r2SCAN+rVV10 predicts that initially bare Si0.5Ge0.5(100), with buckled dimers (p(2×2)), after adsorbing 6.5 H per nm² (1.23 nm² cell) (remark: from a provisional projection; one random arrangement of the alloy) has an average ICOHP of the H-Ge bonds for added H coordinated to 1 Ge of -6.07 eV and an ICOBI_avg (H–Ge) for added H with 1 H–Ge bonds of 0.93.